Computed values

| crystal | symmetry | case | method | remark | result |
|---|---|---|---|---|---|
| alpha-quartz silica | - | pair made of a Sn-for-Si substitution and a Hf-for-Si substitution, charge -1, spin 1/2, about C1 symmetry, nucleus: O with 1 Si at 1.58 Å and 1 Sn at 2.02 Å, 2.02 Å from the atom with the most spin | r2SCAN on HSE06 geometries | a lower, rearranged state exists; in a test radical the isotropic part was over 25% off the all-electron value | isotropic ¹⁷O hyperfine constant A_iso -127 MHz; ¹⁷O anisotropic HFCC A_aniso (A∥ = A_iso + 2A_aniso) -25.3 MHz |
| corundum (alumina) | - | pair made of an Y-for-Al substitution and a N-for-O substitution, charge 0, spin 1/2, about C1 symmetry, nucleus: O with 3 Al at 1.81 to 1.96 Å and 1 Y at 2.06 Å, 4.22 Å from the atom with the most spin | HSE06 hybrid DFT | - | isotropic ¹⁷O hyperfine constant A_iso -4.08 MHz; ¹⁷O anisotropic HFCC A_aniso (A∥ = A_iso + 2A_aniso) -2.47 MHz; nuclear quadrupole coupling constant of ¹⁷O 3.03 MHz; EFG asymmetry (V_xx − V_yy)/V_zz 0.76; Voronoi spin population of the atom 0.013 electrons; PAW-sphere s spin population of the atom 0.001 electrons |
| monoclinic zirconia | - | Li-for-Zr substitution, charge -2, spin 1/2, about C1 symmetry, nucleus: O with 2 Zr at 1.96 to 1.99 Å and 1 Li at 2.15 Å, 2.82 Å from the atom with the most spin | HSE06 hybrid DFT | this charge is never the stable one | isotropic ¹⁷O hyperfine constant A_iso -3.01 MHz; ¹⁷O anisotropic HFCC A_aniso (A∥ = A_iso + 2A_aniso) -3.15 MHz; nuclear quadrupole coupling constant of ¹⁷O 1.24 MHz; EFG asymmetry (V_xx − V_yy)/V_zz 0.47; Voronoi spin population of the atom 0.016 electrons; p-projected spin magnetization within the atom's PAW sphere 0.015 electrons |
| β-gallium oxide | - | pair made of a Be-for-Ga substitution and a Be-for-Ga substitution, charge -1, spin 1/2, on the Ga site with 4 O at a mean 1.84 Å and the Ga site with 4 O at a mean 1.84 Å, about Cs symmetry, nucleus: O with 3 Ga at 1.84 to 1.94 Å, 2.64 Å from the atom with the most spin | DD-PBE0 on HSE06 geometries | - | isotropic ¹⁷O hyperfine constant A_iso -14.7 MHz; ¹⁷O anisotropic HFCC A_aniso (A∥ = A_iso + 2A_aniso) -10.1 MHz; nuclear quadrupole coupling constant of ¹⁷O 5.23 MHz; Voronoi spin population of the atom 0.054 electrons |
| monoclinic hafnium oxide | - | pair made of Li at an interstitial site and a Sn-for-Hf substitution, charge 0, spin 1/2, about C1 symmetry, nucleus: O with 3 Hf at 2.15 to 2.23 Å and 1 Sn at 2.17 Å, 2.17 Å from the atom with the most spin | PBEsol on HSE06 geometries | this charge is never the stable one | isotropic ¹⁷O hyperfine constant A_iso -49.6 MHz; ¹⁷O anisotropic HFCC A_aniso (A∥ = A_iso + 2A_aniso) -9.44 MHz; nuclear quadrupole coupling constant of ¹⁷O -1.43 MHz; Voronoi spin population of the atom 0.071 electrons |
| HfZrO4 | Pc | C on O's site next to Ti on Hf's site, polar orthorhombic phase, Hf and Zr in alternate (001) planes, charge +1, spin 1/2, on the O site with 2 Hf and 1 Zr at a mean 2.11 Å, about C1 symmetry, nucleus: O with 2 Hf at 2.12 to 2.24 Å and 2 Zr at 2.15 to 2.24 Å, 4.75 Å from the atom with the most spin | PBEsol on HSE06 geometries | this charge is never the stable one | isotropic ¹⁷O hyperfine constant A_iso -8.48 MHz; ¹⁷O anisotropic HFCC A_aniso (A∥ = A_iso + 2A_aniso) -1.50 MHz; nuclear quadrupole coupling constant of ¹⁷O -1.41 MHz; Voronoi spin population of the atom 0.011 electrons |
| cubic yttrium oxide | Ia-3 | pair made of H at an interstitial site and a N-for-O substitution, charge +1, spin 1/2, about C1 symmetry, nucleus: O with 4 Y at 2.25 to 2.34 Å, 3.02 Å from the atom with the most spin | HSE06 hybrid DFT | this charge is never the stable one | isotropic ¹⁷O hyperfine constant A_iso -2.42 MHz; ¹⁷O anisotropic HFCC A_aniso (A∥ = A_iso + 2A_aniso) -2.87 MHz; nuclear quadrupole coupling constant of ¹⁷O -1.08 MHz; EFG asymmetry (V_xx − V_yy)/V_zz 0.50; Voronoi spin population of the atom 0.016 electrons; p-projected spin magnetization within the atom's PAW sphere 0.014 electrons |
| rutile germanium dioxide | P42/mnm | Hg-for-Ge substitution, charge 0, spin 1, about D2h symmetry, nucleus: O with 3 Ge at 1.87 to 1.89 Å, 4.37 Å from the atom with the most spin, mean of 2 alike | PBEsol on HSE06 geometries | - | isotropic ¹⁷O hyperfine constant A_iso -7.77 MHz; ¹⁷O anisotropic HFCC A_aniso (A∥ = A_iso + 2A_aniso) -2.78 MHz; nuclear quadrupole coupling constant of ¹⁷O 7.83 MHz; Voronoi spin population of the atom 0.032 electrons |
| zircon-type hafnium silicate | - | pair made of Si on the Hf site and a B-for-Si substitution, charge -2, spin 1/2, about Cs symmetry, nucleus: O with 2 Si at 1.63 to 1.80 Å and 1 Hf at 2.38 Å, 1.8 Å from the atom with the most spin | r2SCAN on HSE06 geometries | in a test radical the isotropic part was over 25% off the all-electron value | isotropic ¹⁷O hyperfine constant A_iso -110 MHz; ¹⁷O anisotropic HFCC A_aniso (A∥ = A_iso + 2A_aniso) -6.88 MHz |
| B1 magnesium oxide | - | Ti-for-Mg substitution, charge +1, spin 1/2, about D4h symmetry, nucleus: O with 1 Ti at 2.01 Å and 5 Mg at 2.14 to 2.21 Å, 2.01 Å from the atom with the most spin, mean of 2 alike | r2SCAN on HSE06 geometries | in a test radical the isotropic part was over 25% off the all-electron value | isotropic ¹⁷O hyperfine constant A_iso 2.82 MHz; ¹⁷O anisotropic HFCC A_aniso (A∥ = A_iso + 2A_aniso) -0.21 MHz |